Simulation summary

compound	symmetry	system	functional	density of states within about 0.4 eV of the Fermi energy [states/eV per atom]
CaNiGa4	#51	-	BEEF-vdW	0.336
L12 TiIr3	-	Ir-site vanadium, 1-in-24 replacement	hybrid DFT (HSE06)	0.479
Ta4C5	#87	-	DFT (PBEsol)	0.370
La7Ir2Te2	#44	-	DFT (PBEsol)	1.042
Ba2Cu4GeSb3	P-4m2	neutral Cu vacancy (site 3 of 3), 30-atom cell	hybrid DFT (HSE06)	0.305
Ti4Sn2CP	P-3m1	Si substituting for C, 1 in 4	TM	0.634
Zr2InGa2	P4/mbm	Si substituting for Ga, 25% Si	hybrid DFT (HSE06)	0.463
B2 PdAl	Pm-3m	-	HSE12s	0.280